Simulation summary

CaSr$_2$Br$_6$ [R$\bar{3}$m] / r2SCAN+rVV10 (remark: doubtful) / average electron effective mass: 0.35 m₀
Sr₂AsBr [R3̄m, no. 166] / WC / average electron effective mass: 0.23 m₀
Au2SbAsS4 [P1] / PBEsol / average electron effective mass: 0.38 m₀
SrAg2Se2 [P-3m1] / r2SCAN / average electron effective mass: 0.13 m₀
ZrSnPtSe$_6$ [Cm] / HSE06+D3(BJ) (remark: doubtful) / average electron effective mass: 0.60 m₀
CaBa$_2$Br$_6$ [R$\bar{3}$m] / SOGGA / average electron effective mass: 0.91 m₀
ordered Mg$_{0.25}$Cd$_{0.5}$Hg$_{0.25}$O [Cmmm] / HSE06 / average electron effective mass: 0.19 m₀
Mg4CdZnO6 [P-3m1] / PBEsol / average electron effective mass: 0.36 m₀
Ca3SbBr3 [Pm-3m] / PBEsol / average electron effective mass: 0.37 m₀
Mg2Zn3Se3TeS [Cm] / LDA / average electron effective mass: 0.12 m₀
ordered LiIn$_{0.5}$Al$_{0.5}$SeS [C2] / r2SCAN / average electron effective mass: 0.26 m₀
YHfNO$_2$ [I2$_1$2$_1$2$_1$] / HSE06 / average electron effective mass: 0.54 m₀
Sr$_2$SCl$_2$ [P$\bar{3}$m1] / vdW-DF3-opt2 / average electron effective mass: 0.58 m₀
ordered FrKBr$_{0.5}$Cl$_{1.5}$ [Pm] / PBEsol / average electron effective mass: 0.37 m₀
K$_2$CdSiS$_3$Te [Cm] / rev-vdW-DF2 / average electron effective mass: 0.24 m₀
HgAl$_4$As$_4$Se [R3m] / optB88-vdW / average electron effective mass: 0.09 m₀